[r²SCAN] CuMgSi₂P₄ (I4̄, tetragonal): average net Bader charge per Mg atom = 1.61 e, average net Bader charge per Cu atom = 0.35 e, average net Bader charge per Si atom = 2.07 e, average net Bader charge per P atom = -1.52 e
[r2SCAN+U+rVV10] Tl3VBr6 (P21/c): calculated minimum vertical gap between the valence and conduction bands = 1.12 eV, bandgap calculated with spin–orbit coupling (SOC) = 1.02 eV
[r²SCAN] VNi4P2 (P42/mnm): average net Bader charge per V atom = 1.27 e, average net Bader charge per Ni atom = -0.01 e, average net Bader charge per P atom = -0.62 e
[r2SCAN+rVV10] Cs2Ac2HfSe6 (C2/m): minimum hafnium–selenium bond distance d_min = 2.71 Å, minimum actinium–selenium bond distance d_min = 3.09 Å, minimum cesium–selenium bond distance d_min = 3.58 Å